Computed values

formula & space group & system & functional & remark & isotropic ²⁹Si hyperfine parameter A$_{iso}$ [MHz] & b(²⁹Si) (A∥ = a + 2b) [MHz] \\
\hline
diamond cubic Si & Fd-3m & $\mathrm{In_{Si}}$–$\mathrm{C_{i}}$, charge 0, spin 1/2, about Cs symmetry, nucleus: Si with 1 C at 1.83 Å, 3 Si at 2.33 to 2.48 Å and 1 In at 2.74 Å, 1.83 Å from the atom with the most spin & DD-PBE0 on HSE06 geometries & sensitive to the k-mesh; rough, as it's sensitive to the k-mesh; the isotropic part lacks core polarization & 30.3 & -0.80 \\